DFT results

Crystal, Symmetry, Case, Theory, Remark, Result
diffusion of the interstitial O along the Σ5 (310)[001] symmetric tilt grain boundary in fluorite NiSi2, -, -, RPBE, not checked against measurements, "migration energy along [001] 1.33 eV; migration energy along [1-30] 1.78 eV; minimum migration barrier over directions, relative to the bulk value 0.49 eV; migration barrier in the easiest direction minus the bulk's, plus the segregation energy -1.05 eV"
amorphous In-Zn-O with In:Zn = 5:1, -, "O atom (bonded to 3 In; to 4 In without the defect; 2.92 Å from the defect) at an O vacancy (charge +2; the missing O was bonded to 3 In; nearest metals In at 2.3 Å, In at 2.5 Å, In at 3.2 Å, In at 3.6 Å and In at 3.7 Å)", LAK on r²SCAN geometries, such values missed their lab check; a learned potential made the glass; includes a lasting rearrangement of the glass, ¹⁷O C_Q 3.34 MHz
CZr, Fm-3m, "chromium diffusing by the vacancy mechanism, replacing zirconium, with a zirconium-site vacancy as its partner", optB86b-vdW on r²SCAN geometries, the same calculation in r2SCAN missed its lab check; a lower path may be missing, E_a for diffusion at constant c_v 3.69 eV
nitrogen on the oxygen site near the Al₂O₃/Al₀.₂₅Ga₀.₇₅N(0001) interface, -, "1.7 Å inside the a-Al₂O₃ layer, measured from interface 2 with the N-face (000-1) of Al₀.₂₅Ga₀.₇₅N, site bonded to 3 Al atoms", TASK, one site in one model; a metastable level in HSE06; the glass itself may hold the carrier; includes a wider rearrangement of the stack; not converged with the cell's size; the same calculation in HSE06 missed its lab check, "E(+2/+1) − E_V, with E_V of Al₀.₂₅Ga₀.₇₅N 0.37 eV"